Simulation summary

At the BEEF-vdW level, GaAlBeTe4 in I-4 ((1+1) SL) shows a ΔEf of -0.37 eV/atom.
According to r2SCAN meta-GGA, BiLaLiNaSe4 in Pm ((2+2) SL) has a ΔEf of -1.42 eV/atom.
According to HSE06 hybrid DFT, CoPdPt6Ge4 in Pm has a ΔEf of -0.43 eV/atom.
According to DFT-LDA, Ni3Bi in Pm-3m has a ΔEf of 0.13 eV/atom.